With optB88-vdW, we obtain for Hf2Nb3CN4 (Cm) (+4.5% shear strain between [001] and [010]) a near-Fermi-level density of states (DOS, window half-width ≈ 0.2 eV) of 0.357 states/eV per atom.